Computed values

According to HISS, interstitial O near the interface of amorphous SiO2 on amorphous InGaZnO4 (model 2) (0.4 Å into the amorphous SiO2 from interface 2, bonded to 2 O at charge +2, bonded to 1 Si + 2 Zn at charge -2) (remark: one site in one model; includes a wider rearrangement of the stack; the defect moves or rebonds away from this site; not converged with the cell's size; the same calculation in HSE06 missed its lab check) has a transition level above valence band of amorphous InGaZnO4 (-1/-2) of 2.33 eV.
At the r2SCAN level, an O vacancy with added N near the interface of amorphous Al2O3 on amorphous InGaZnO4 (2.4 Å into the amorphous InGaZnO4 from interface 1) (remark: one site in one model; the glass itself may hold the carrier; includes a wider rearrangement of the stack; the same calculation in HSE06 missed its lab check) shows a transition level above valence band of amorphous InGaZnO4 (+5/-1) of 1.20 eV.